Computed values

Calculations on Rh in place of one Mo atom 2.4 Å below the Si-terminated hexagonal MoSi2(10-11) surface with rev-vdW-DF2 yield a vertical position of Rh above the clean surface's outermost atoms of -2.47 Å, an off-center displacement of Rh of 0.15 Å, a closest rhodium–silicon contact distance of 2.48 Å, a closest rhodium–molybdenum contact distance of 3.02 Å, a partial charge on Rh from Bader analysis of -0.81 e and a maximal displacement magnitude among host atoms of 0.35 Å.
Calculations on ferromagnetic Ni(100) with one Ni atom at a depth of 3.4 Å replaced by Rh with rev-vdW-DF2 yield a vertical position of Rh above the clean surface's outermost atoms of -3.43 Å, an off-center displacement of Rh of 0.02 Å, a closest rhodium–nickel contact distance of 2.49 Å, a partial charge on Rh from Bader analysis of -0.24 e, a change in the slab's magnetic moment of 0.3 μ_B and a maximal displacement magnitude among host atoms of 0.06 Å.
Calculations on Rh in place of one Cu atom in the top plane of the Cu(111) surface with rev-vdW-DF2 yield a vertical position of Rh above the clean surface's outermost atoms of 0.03 Å, an off-center displacement of Rh of 0.03 Å, a closest rhodium–copper contact distance of 2.56 Å, a partial charge on Rh from Bader analysis of -0.36 e and a maximal displacement magnitude among host atoms of 0.04 Å.